DFT results

| compound | case | method | result |
|---|---|---|---|
| gaseous InCl3(OH2) | name: aquatrichloroindium | ωB97X-D3(BJ) | Hirshfeld charge on the In atom 0.58 e; least positive Hirshfeld charge on one Cl atom -0.27 e; most positive Hirshfeld charge on one Cl atom -0.25 e; Hirshfeld charge on the aqua ligand 0.22 e |
| gaseous In(PH3)⁻ | triplet, anion of: (phosphine)indium | ωB97X-D3(BJ) | Hirshfeld charge on the In atom -0.86 e; Hirshfeld charge on the phosphine ligand -0.14 e; Hirshfeld spin population on the In atom 1.64; Hirshfeld spin population on the phosphine ligand 0.36 |
| gaseous InCl2(OSiH3) | name: dichloro(siloxo)indium | ωB97X-D3(BJ) | Hirshfeld charge on the In atom 0.75 e; Hirshfeld charge on each Cl atom -0.22 e; Hirshfeld charge on the siloxo ligand -0.31 e |
| gaseous In(NCO)⁻ | doublet, anion of: (isocyanato)indium | ωB97X-D3(BJ) | Hirshfeld charge on the In atom -0.35 e; Hirshfeld charge on the isocyanato ligand -0.65 e; Hirshfeld spin population on the In atom 0.94; Hirshfeld spin population on the isocyanato ligand 0.06 |